First-principles data

the reaction NH3* → NH2* + H* on Mo(321) precovered with 1.2 PhEt per nm², 1.67 nm² cell, PhEt: ethylbenzene / RPBE//rev-vdW-DF2 (remark: the clean surface's cell may differ in width) / transition-state energy relative to that on the clean surface, both referenced to the gas phase 0.23 eV
amorphous HfO2 bearing 6.7 fluorine atoms per square nanometer, C atom (bonded to 3 H and In, and to Hf of the surface) of intact adsorbed InMe3, at a coverage of 0.84/nm² / PBEsol ΔSCF on r2SCAN+rVV10 geometries (remark: its lab check passed, but had no case like this; one small patch, and a learned potential made the glass; the surface is metastable, as it has a lower form) / E_B(C 1s) (adsorbate-free surface E_vac = 0, calibrated to one experimental line) 289.27 eV
wurtzite BeO, P(Be) center, defect charge +1, concentration 1e20 cm⁻³, carrier-phonon scattering not included / HSE06 (partly with r2SCAN force constants) + T-matrix and Boltzmann transport (remark: the same calculation in r2SCAN missed its lab check on dopants that give free carriers; the defect's scattering is probably a little low; from a small supercell, whose images affect the defect strongly) / avg. phonon-defect scattering rate (ΔIFC only, f = 3 THz) 62 ns⁻¹ / avg. phonon-defect scattering rate (ΔIFC only, f = 4 THz) 290 ns⁻¹ / avg. phonon-defect scattering rate (ΔIFC only, f = 6 THz) 86 ns⁻¹ / avg. phonon-defect scattering rate (ΔIFC only, f = 8 THz) 110 ns⁻¹ / avg. phonon-defect scattering rate (ΔIFC only, f = 12 THz) 150 ns⁻¹ / avg. phonon-defect scattering rate (ΔIFC only, f = 16 THz) 180 ns⁻¹
Ni substituting for W at the (114)[1-10] symmetric tilt grain boundary in C11b WSi2, substituting on the most compressed W site, one solute atom per 0.82 nm² / r2SCAN (remark: not checked against measurements) / segregation energy relative to a substitutional site in bulk WSi2 (negative = favorable segregation) -0.08 eV
non-crystalline Ga-Zn oxide of metal composition Ga:Zn = 5:1, O atom (bonded to 3 Ga; 3.36 Å from the defect) at an O vacancy with one H 2.9 Å away (charge -1; as H on metal; the missing O was bonded to 3 Ga; the metals nearest to the vacant site are Ga at 1.6 Å, Ga at 1.6 Å, Ga at 2.1 Å, Ga at 3.4 Å and Ga at 3.4 Å) / r2SCAN (remark: not checked against measurements; a learned potential made the glass; metals trap two of the electrons; without the cell's charged background, about 0.2 eV higher per unit of positive charge; with the core hole its sign may differ) / O 1s XPS binding energy shift (initial-state approximation) referenced to the mean of all O sites in the defect-free film -0.53 eV / initial-state O 1s core-level shift (CLS) from the same atom's binding energy in the pristine structure 0.04 eV
stibnite Sb2S3 (Pnma), interstitial Li / HSE06 / d_NN(Li–S) at q = +1 2.35 Å
Al(hfac)(CH3) adsorbed on Rh(100), hfac: hexafluoroacetylacetonate / r2SCAN+rVV10//rev-vdW-DF2 (remark: the same calculation in rev-vdW-DF2 missed its lab check) / ΔE_f (vs. Al(s), CH4(g), H2O(g), HF(g), H2(g)) 5.59 eV
wurtzite GaN, F(N)-H(i) pair, total spin moment of 0 μB in the +3 charge state and 1 μB in the +2 charge state / r2SCAN + one-dimensional multiphonon theory with HSE06 coupling (remark: one charge is never the lowest (negative U); the pair isn't bound at some charges; one vibration describes it poorly; the repulsion is overstated; such values missed their lab check badly, and real capture can be far faster) / direct MPE hole capture cross section at room temperature (initial charge +2) 7.2e-22 cm²
low quartz (SiO2), C(O)-Ge(Si) pair, lowest-energy configuration for each charge state / HSE06 (remark: its two charges lie on unlike sites or axes; not checked against measurements) / (2-/-) level relative to the valence band maximum 5.70 eV / pressure coefficient of ε(-1/-2) − E_V -23 meV/GPa / linear pressure coefficient of E_CBM − ε(-1/-2) 128 meV/GPa
amorphous phase of InGaZnO4 (270 K/ps quench), O atom (of a hydroxyl; neighbours In at 2.10 Å (which has 5 O), Zn at 2.14 Å (4 O), Zn at 2.23 Å (4 O); H at 0.975 Å; 0.97 Å from the defect) at interstitial H (charge +1; as a hydroxyl; nearest metals Zn at 2.3 Å, Zn at 2.6 Å, In at 2.7 Å, Ga at 2.7 Å and Zn at 2.7 Å), broadening of 1 eV, energy axis shifted so the ZnO peak matches experiment / r2SCAN with a full core hole (remark: not checked against measurements; a learned potential made the glass) / O K-edge XAS cross section at the maximum of the sole peak 1.09 Mb
gas-phase ion-pair formation e⁻ + BMe2(tBu) → BMe2⁺ + tBu⁻ + e⁻ / ωB97M-V//ωB97X-D3(BJ) (remark: not checked against measurements) / thermochemical reaction threshold ΔE(0 K) 10.03 eV
pristine (10-10) face of AlN, ordered monolayer of the carboxylic acid C12H22O2 (R-COOH → RCOO* + H*, R = undec-10-enyl, H* on a surface anion), 4.32 molecules/nm², 2 per cell / rev-vdW-DF2 (remark: this kind of calculation missed its lab check; such tilts were far too large) / average cant angle of the tails, measured from the surface normal 35.5 degrees
reaction Ni(CH3C(O)CHC(CH2)O)(acac)* → Ni(acac)* + CH3C(O)CHC(CH2)O* on Al-terminated Ni2Al3(10-11), acac: acetylacetonate / rev-vdW-DF2 (remark: this method missed its lab check; the barrier may be far too high, as the path may not begin at the reactant's lowest pose) / reaction barrier measured from the adsorbed reactant 0.87 eV
NbC (Fm-3m), added Ta atom, in a Nb site, the original Nb pushed off it / r2SCAN / Ta Bader charge 1.97 e / Ta magnetic moment 0 μB / V_rel 26.5 Å^3 / shortest tantalum-carbon distance 2.17 Å
the reactant complex of the gas-phase ligand exchange Hf(CH3)Cl3 + Al(CH3)3 → Hf(CH3)2Cl2 + Al(CH3)2Cl, singlet / ωB97X-D3(BJ) / molar entropy at 298 K and 1 bar referenced to the isolated reactants -207.5 J/(mol K) / bond length d_Hf–Al of the additional bond between the two reacting species 2.63 Å / Mayer bond order for the additional inter-reactant Hf-Al bond 0.28 / bond length d_Hf–C of the additional bond between the two reacting species 2.54 Å / Mayer bond order for the additional inter-reactant Hf-C bond 0.44 / bond length d_C–Al of the additional bond between the two reacting species 2.04 Å
bare Nb(110), ordered monolayer of the thiol C6H6S (R-SH → RS* + ½ H2, R = phenyl) / BEEF-vdW on rev-vdW-DF2 geometries (remark: not checked against measurements; a small difference, which magnifies errors) / reaction energy ΔE_r per molecule inserted into the monolayer (from 4.34 to 5.21 molecules/nm², negative if downhill) -0.5 eV